First-principles data

Within r2SCAN+U, a (1 0 -2) slab of monoclinic BaMgCrF7 in P21/c, #14 is found to have a surface energy per unit area of 0.56 J m-2.
Within r2SCAN meta-GGA, the (11-3) surface of SrCaYRuO6 in Pc is found to have a surface energy per unit area of 1.31 J m-2.
A (3 2 1) slab of cubic Ta6AlSb in Pm-3, #200 was studied in r2SCAN meta-GGA, where its surface energy per unit area equals 2.22 J m-2.
Within r2SCAN+rVV10, the (112) surface of Zn5In2Te8 in I-4m2 is found to have a surface energy per unit area of 0.41 J m-2.
Within r2SCAN meta-GGA, the (321) surface of La12Ni6Te in Im-3 (no spin) is found to have a surface energy per unit area of 0.78 J m-2.
Within r2SCAN meta-GGA, a (3 0 -1) slab of monoclinic Be2Si2As3P in C2, #5 is found to have a surface energy per unit area of 1.08 J m-2.
The (010) surface of CaAl2O4 in P21/c was studied in r2SCAN meta-GGA, where its surface energy per unit area equals 1.54 J m-2.
The (10-14) surface of SrGe(BO3)2 in R-3 was studied in r2SCAN meta-GGA, where its surface energy per unit area equals 0.71 J m-2.